| Crystal | Space group | Method | Result |
|---|---|---|---|
| Hf8C4N | #166 | r2SCAN meta-GGA | shear modulus 87.7 GPa; Young's modulus 224 GPa; Poisson ratio 0.28; density 12.7 g/cm³; hydrostatic bulk modulus 168 GPa; universal anisotropy index 1.7 |
| Ni2CuSn4 | R-3m | r2SCAN meta-GGA | volume 19 Å³/atom |
| BaYb2Mo4O16 | #15 | r2SCAN meta-GGA | hole mass (at 2° from the normal to the bc plane) 3.4 m_e; hole mass (at 2° from c) 9.8 m_e; hole mass (along b) 28 m_e |
| SrNiC | #129 | r²SCAN+rVV10 | electrons per atom (filled shells, Ni 3d) 8.6; band centre from the Fermi level (filled shells, Ni 3d) -3.06 eV; electrons per atom (filled shells, C 2p) 3.7; band centre from the Fermi level (filled shells, C 2p) -4.12 eV |